PET-OMat-S (machine-learned potential) predicts that neutral antisite Ge on the Si sublattice in HfGeSi4N8 (I-4) (28-site supercell, all Δμ = 0 relative to the elemental phases) has a defect formation enthalpy ΔHf of 2.39 eV. DFT-LDA gives GaAlPSb(11-20) (R3m) (film thickness 8.3 Å) (remark: doubtful: it includes the strain energy of another functional's geometry) a surface formation energy of 0.66 J m-2. PBE+D3(BJ) predicts that CuAu-ordered InGaSb2 (remark: doubtful) has a second-order elastic constant C44 of 28.68 GPa, a Poisson's ratio (Voigt–Reuss–Hill average) of 0.297, a polycrystalline P-wave velocity of 3.642 km/s, a polycrystalline shear wave velocity of 1.958 km/s and a Debye characteristic temperature from elastic data of 204.5 K. GGA-PBEsol predicts that AlIn3Sb3As (R3m) has a volumetric mass density of 5.342 g cm⁻³, a mean distance to the closest neighbouring atom of 2.640 Å, a unit cell dimension a of 8.948 Å, a cell length c of 10.91 Å, a mean separation ⟨d⟩ between indium and its 4 closest neighbors of 2.771 Å and a mean separation ⟨d⟩ between aluminum and its 4 closest neighbors of 2.641 Å. GGA-PBE gives Mn3Al (Fm-3m) (remark: not the ground state; doubtful: the run may have ended in a false, metastable or unconverged electronic or spin state) a DOS within ~0.2 eV of EF of 1.345 states/eV per atom, an avg. Fermi velocity vF of 1.539 10⁵ m/s, a spin polarization P close to the Fermi level of 23.04 % and a maximum site-projected spin moment of 0.978 μB. PET-OMAD-S (machine-learned potential) gives TaNbO5 (P2/m) a V/N of 17.5 Å³ per atom. GGA-PBE predicts that spinel zinc indate has a unit cell dimension a of 9.054 Å. GGA-PBE gives Na3As-type sodium antimonide(0001) (film thickness 19.1 Å) a valence band maximum below the vacuum level of 2.84 eV. Experiment gives Na3Sb (P63/mmc) an ionisation energy of 3.1 eV (film, photoelectric threshold energy, photoemission threshold). GGA-PBEsol gives Zr2AlC MAX phase (P63/mmc) a formation energy of -0.72 eV/atom. GGA-PBEsol predicts that the (11-20) surface of Si3C (R3m) (8.2 Å film) has a mean distance to the closest neighbouring atom of 1.996 Å, a film thickness (nucleus to nucleus) of 8.004 Å and a min. internuclear distance of 1.825 Å. PET-MAD-S 1.6+D3(BJ) (machine-learned potential) predicts that YSc2Al3N6 (P2/m) has a Debye characteristic temperature from elastic data of 851.0 K. GGA-PBEsol predicts that Ta at the Zr position (site 2 of 2) in HfZr2MoB8 (Pmmm) (doped with 25% tantalum) has a unit cell dimension a of 3.120 Å, a b lattice parameter of 5.382 Å, a cell length c of 6.755 Å, a mean distance between the dopant and its 12 nearest neighbours of 2.484 Å and a volume change per atom of -1.407 %. GGA-PBE predicts that tetragonal perovskite strontium hafnate has a unit cell dimension a of 5.789 Å and a cell length c of 8.350 Å. r2SCAN meta-GGA gives Ir2Al9(001) (P21/c) (film thickness 13.1 Å) an E_vac − EF of 4.44 eV. GGA-PBEsol predicts that Co2PBr (P-6m2) has a formation energy of -0.26 eV/atom. PET-OMat-S (machine-learned potential) gives the (110) surface of Li3As (Fm-3m) (10.8 Å film) a surface formation energy of 0.67 J m-2. mBJ gives Sb substituting for P (site 2 of 2) in Al5GaNP2As3 (Cm) (1 in 6) a calculated largest gap near EF of 0.502 eV and a calculated E_LUMO − E_HOMO of 0.502 eV. r2SCAN+SOC gives a neutral Pd vacancy defect (site 1 of 2) in TiNi3-type ThPd3 (in the palladium-rich limit, using a cell of 32 atoms) (remark: doubtful: it includes the strain energy of another functional's geometry) a defect formation enthalpy ΔHf of 1.91 eV. r2SCAN meta-GGA gives B at the N position (site 2 of 3) in Hf3CN2 (P2/m) (1/8 substitution) a DOS within ~0.4 eV of EF of 0.218 states/eV per atom. PBE+D3 gives neutral antisite As on the P sublattice in Al4PAsSb2 (R3m) (32-atom supercell) a calculated largest gap near EF of 0.488 eV and a calculated E_LUMO − E_HOMO of 0.488 eV. HSE06@PBE gives MgCdZn2O4(11-20) (P3m1) (film thickness 5.0 Å) a calculated band gap of 3.00 eV. r2SCAN+rVV10 gives a neutral N vacancy defect (site 7 of 8) in Si5GeN8 (Pm) (42-atom supercell) a maximum site-projected spin moment of 0.072 μB. PBE+D3(BJ) predicts that P at the Se position (site 1 of 2) in W3MoS4Se4 (P-6m2) (doped with 25% phosphorus) (remark: doubtful) has a total magnetic moment per cell of 0.308 μB and a maximum site-projected spin moment of 0.097 μB. GGA-PBEsol gives InGa3B2P6 (P3m1) a unit cell dimension a of 3.654 Å and a cell length c of 18.55 Å. HSE03 gives Mg2CdZnO4 (Pmm2) a calculated band gap of 2.65 eV. GGA-PBE gives Pb3Si2GeCl18 (R32) (remark: doubtful: it includes the strain energy of another functional's geometry) a formation energy of -1.03 eV/atom. GGA-PBE gives Ge substituting for As in Ga3AsSb2 (P3m1) (1 in 4) a DOS within ~0.4 eV of EF of 0.150 states/eV per atom. GGA-PBE gives Zr at the Hf position in TiHfCN (R3m) (1/7 substitution) a DOS within ~0.4 eV of EF of 0.301 states/eV per atom. GGA-PBEsol gives a neutral Co vacancy in CoAgAl2 (P4/mmm) (32-atom cell, from the pure elements) a defect formation enthalpy ΔHf of 0.95 eV. GGA-PBEsol predicts that Zn2BiSbN4 (I-4m2) has a formation energy of 0.51 eV/atom. r2SCAN meta-GGA predicts that Sn7S2Se5 (C2/m) (remark: doubtful: it includes the strain energy of another functional's geometry) has a formation energy of -0.41 eV/atom. HSE06@PBE predicts that the (10-10) surface of wurtzite AlP (P63mc) (6.7 Å film) has an electron affinity of 3.65 eV.